Calculated properties

| Compound | Symmetry | Functional | ρ [g/cm³] | Energy relative to competing phases [meV/atom] | Cohesive energy (E_coh) [eV per atom] |
|---|---|---|---|---|---|
| NaLiB₂O₄ | P2₁, #4 | r2SCAN | 2.29 | 69 | 5.73 |